* ordered PbZr0.6Ti0.4O3 (Cm): DFT-HSE06 magnetic moment 0.0 μB/atom
* Ba24YSc23O60 (Pm): DFT-r2SCAN magnetic moment 0.0 μB/atom
* chalcopyrite copper aluminium ditelluride: r2SCANh magnetic moment 0.0 μB/atom
* Li2ZrWO6 (R3): DFT-r2SCAN magnetic moment 0.0 μB/atom
* chalcopyrite magnesium silicon arsenide: HSE06+D3 magnetic moment 0.0 μB/atom
* Cu8InGa7O16 (C2/m): r2SCANh magnetic moment 0.0 μB/atom
* scandium titanium oxide (Sc3TiO6) (Ia-3): r2SCAN+rVV10 (remark: the magnetic order is undecided) magnetic moment 0.1 μB/atom
* intermetallic Gd2Co2Al (Immm): DFT-r2SCAN magnetic moment 2.6 μB/atom
* RbSbS3 (P21): r2SCAN+rVV10 magnetic moment 0.0 μB/atom
* Ti6C5F (C2/m): DFT-r2SCAN magnetic moment 0.0 μB/atom
* Cu7As (P-6m2): r2SCAN+rVV10 magnetic moment 0.0 μB/atom
* Li3AsO4 (Pmn21): r2SCAN+rVV10 magnetic moment 0.0 μB/atom
* strontium cadmium chloride (SrCd2Cl6) (P-31m): r2SCAN+rVV10 magnetic moment 0.0 μB/atom
* iron aluminum silicide (Fe14AlSi) (P4/mmm): DFT-r2SCAN magnetic moment 2.2 μB/atom
* rubidium copper thorium selenide (Rb2Cu2ThSe4) (C2/m): DFT-r2SCAN magnetic moment 0.0 μB/atom
* strontium zinc oxide (Sr2Zn3O5) (Immm): DFT-r2SCAN magnetic moment 0.0 μB/atom